Calculated properties

[MACE-MPA-0 (machine-learned potential)] UFeGa (P-62m), +0.8% uniaxial strain along [0001]: mean atomic volume = 16 Å³/atom
[r2SCAN] tetragonal BaWO4: mean atomic volume = 17 Å³/atom
[PBEsol] Ni3Ga (I4/mmm), ε_[110] = -0.75%, uniaxial: mean atomic volume = 11 Å³/atom
[PBEsol] In2AlSb3 (I4/mmm), ε_[110] = -3%, uniaxial: mean atomic volume = 26 Å³/atom